r2SCAN+rVV10 predicts that LaYNi₂Te₅ (#10) has a volume of 25.5 Å³/atom.
r2SCAN predicts that MnCo₂B (#71) has a B_0 of 192 GPa.
r2SCAN gives NdCu₂O₄ (#15) (remark: 4f moments left out) a net magnetic moment μ of 0.00 Bohr magnetons per atom.
r2SCAN gives ScZn₂Ga (#63) a ρ of 6.15 g/cm³, an energy above the lowest-energy combination of other phases of 50 meV atom⁻¹, an E_coh of 2.88 eV atom⁻¹ and a DOS at the Fermi level of 0.40 per eV per atom.
r2SCAN+rVV10 predicts that Cs₆Te₂S (#162) has a net magnetic moment μ of 0.00 Bohr magnetons per atom.
r2SCAN predicts that NiGa₃O₃ (#6) has a ΔE_f of -1.54 eV atom⁻¹.
r2SCAN predicts that LaAl₄Si₃ (#148) has a ΔE_f of -0.18 eV atom⁻¹.
r2SCAN gives SrNb₂O₅ (#160) a ΔE_f of -2.97 eV atom⁻¹.
r2SCAN+rVV10 predicts that AgCu₂AsO₄ (#140) has a ρ of 5.45 g/cm³, an energy above the lowest-energy combination of other phases of 158 meV atom⁻¹ and an E_coh of 3.99 eV atom⁻¹.
r2SCAN gives Mn₂BN (#194) a ΔE_f of -0.24 eV atom⁻¹.
r2SCAN predicts that Mo₃Mn (#223) has a volume of 15.0 Å³/atom.
r2SCAN predicts that ZrMnB₄ (#55) has a ρ of 5.86 g/cm³, an E_coh of 6.32 eV atom⁻¹ and a DOS at the Fermi level of 0.25 per eV per atom.
HSE06 predicts that Na2ZrS3 (C2/m) has a calculated smallest direct band-gap energy E_g,dir of 2.89 eV and a ρ of 3.07 g/cm³.
PBEsol predicts that Pd3Pb (Pm-3m) has a net magnetic moment μ of 0.00 Bohr magnetons per atom.
HSE06 predicts that Rb₃Fe₂GaO₆ (#4) has a volume of 17.1 Å³/atom.
a learned potential, on a structure that the potential relaxed and DFT didn't gives WMn₂C (#63) an equilibrium volume V_0 from ML force field relaxation only (no DFT relaxation) of 10.46 Å³/atom, an E_f (MLIP energy and geometry, not DFT-relaxed) of 0.050 eV atom⁻¹ and a MLIP energy above competing phases (MLIP-relaxed structure, no DFT relaxation) of 145 meV atom⁻¹.